Within r2SCAN+rVV10, C12H16Br2CuN2O3 (P-1) is found to have a cell volume per atom of 10.6 A^3/atom.
Within r²SCAN, Ti3FeAl3Ge2 (P-62m) is found to have a cell volume per atom of 15.2 A^3/atom.
SrLa3Co (Cmmm) was studied in r²SCAN, where its magnetic moment per atom equals 0.00 μB/atom.
Within r2SCAN+U, VW3(PO4)6 (P1) is found to have a V_zz(V) of -7.45 ×10²¹ V/m², an electric field gradient asymmetry η at the vanadium nucleus of 0.81, an absolute value of the nuclear quadrupole coupling constant of vanadium of 9.37 MHz and a V NQR frequency ν_NQR (highest line) of 1.87 MHz.
RbSnAs (P3m1) was studied in HSE, where its calculated energy band gap equals 0.74 eV.
RbYNiCl6 (P312) was studied in r2SCAN+U+rVV10, where its hole effective density of states (Nv) at room temperature equals 5e+20 cm^-3, its energy separation to the next valence band of the same spin equals 0.00 eV and its energy separation between the spin-up and spin-down valence-band maxima equals 0.26 eV.
MgAu6Zn5 (Immm) was studied in r²SCAN, where its average partial charge on magnesium by Bader partitioning equals 1.64 e, its average partial charge on gold by Bader partitioning equals -0.77 e and its average partial charge on zinc by Bader partitioning equals 0.59 e.
Within r2SCAN+rVV10, Y3Au3Bi4 (I-43d) is found to have a nearest-neighbour bond length d(Au–Bi) of 2.85 Å and a nearest-neighbour bond length d(Y–Au) of 3.08 Å.
Within r²SCAN, Th2Re2Si2C (C2/m) is found to have a D(E_F) of 0.27 per eV per atom.
LaRh2GeSi (I4mm) was studied in r²SCAN, where its 11 component of the elastic stiffness tensor in Voigt notation equals 231 GPa, its 12 component of the elastic stiffness tensor in Voigt notation equals 103 GPa, its 13 component of the elastic stiffness tensor in Voigt notation equals 87.6 GPa, its 33 component of the elastic stiffness tensor in Voigt notation equals 155 GPa, its 44 component of the elastic stiffness tensor in Voigt notation equals 90.3 GPa and its 66 component of the elastic stiffness tensor in Voigt notation equals 109 GPa.
CaYPd6 (P4/mmm) was studied in r²SCAN, where its bare intraband plasma frequency ħω_p equals 4.43 eV, its lowest bulk plasmon energy equals 8.90 eV, its solar absorptance of an opaque sample equals 49 %, its visible transmittance T_vis at a film thickness of 10 nm equals 25 %, its width of the hyperbolic region equals 0.00 eV and its avg. Im ε_inter for λ from 800 to 2500 nm equals 11.
Within r²SCAN, Ca2YSbO6 (R3) is found to have a K/μ of 1.98, a compressional wave velocity of 7.07 km/s, a v_t of 3.89 km/s, a Debye velocity of 4.33 km/s, a Debye temperature T_D of 542 K and a minimum phonon thermal conductivity of 1.5 W/m·K.
Within r²SCAN, TiCuB (Cmcm) is found to have a formation energy of -0.64 eV per atom.
Within r²SCAN, LaYRhPd (Amm2) is found to have an ε_2^inter(0.5 eV) of 34, an ε_2^inter(0.75 eV) of 31, an ε_2^inter(1 eV) of 33, an ε_2^inter(1.25 eV) of 25, an ε_2^inter(1.5 eV) of 20 and an ε_2^inter(2 eV) of 21.
Within r2SCAN+U, Sr2AlUO6 (Fm-3m) is found to have a magnetic moment per atom of 0.00 μB/atom.
barium manganese niobate (Ba3MnNb2O9) (P-3m1) was studied in r2SCAN+U, where its 11 component of the elastic stiffness tensor in Voigt notation equals 253 GPa, its 12 component of the elastic stiffness tensor in Voigt notation equals 90.3 GPa, its 13 component of the elastic stiffness tensor in Voigt notation equals 84.2 GPa, its 33 component of the elastic stiffness tensor in Voigt notation equals 260 GPa, its 44 component of the elastic stiffness tensor in Voigt notation equals 70.3 GPa and its 14 component of the elastic stiffness tensor in Voigt notation equals 8.5 GPa.
Rb2SnAs2S6 (P-3) was studied in r2SCAN+rVV10, where its occupied As 4s band centre relative to the VBM equals -10.38 eV, its 4p orbital population per As atom (occupied states) equals 2.8, its 3p orbital population per S atom (occupied states) equals 4.6 and its occupied S 3p band centre relative to the VBM equals -2.11 eV.
Within r²SCAN, Co3Sn2Se2 (R-3m) is found to have a bulk elastic modulus of 103 GPa.
La3MnCo8 (R3m) was studied in r²SCAN, where its V_zz(Mn) equals 1.57 ×10²¹ V/m², its electric field gradient asymmetry η at the manganese nucleus equals 0.00, its absolute value of the nuclear quadrupole coupling constant of manganese equals 12.6 MHz and its Mn NQR frequency ν_NQR (highest line) equals 3.77 MHz.
Within r²SCAN, Zr2ZnGa2 (Fdd2) is found to have an absolute value of the nuclear quadrupole coupling constant of zinc of 5.83 MHz, a Zn NQR frequency ν_NQR (highest line) of 1.65 MHz, a V_zz(Ga) of 7.62 ×10²¹ V/m², an electric field gradient asymmetry η at the gallium nucleus of 0.61, an absolute value of the nuclear quadrupole coupling constant of gallium of 31.5 MHz and a Ga NQR frequency ν_NQR (highest line) of 16.7 MHz.
Within r2SCAN+U, Fe10O11 (P-1) is found to have a cell volume per atom of 10.3 A^3/atom.
CuZnS2 (P-4m2) was studied in r²SCAN, where its absolute value of the nuclear quadrupole coupling constant of zinc equals 2.52 MHz, its Zn NQR frequency ν_NQR (highest line) equals 0.756 MHz, its V_zz(S) equals 1.82 ×10²¹ V/m², its electric field gradient asymmetry η at the sulfur nucleus equals 0.07, its absolute value of the nuclear quadrupole coupling constant of sulfur equals 3.06 MHz and its S NQR frequency ν_NQR (highest line) equals 1.53 MHz.
Within r²SCAN, Mn2CoNi2PtAl2 (P-4m2) is found to have a 5d orbital population per Pt atom (occupied states) of 9.1, an E_F-referenced center of mass of the occupied Pt 5d partial DOS of -4.48 eV, a 3p orbital population per Al atom (occupied states) of 2.7 and an E_F-referenced center of mass of the occupied Al 3p partial DOS of -4.09 eV.
Within r²SCAN, Yb2BeSi3 (Fmmm) is found to have an avg. Im ε_inter for λ from 800 to 2500 nm of 25.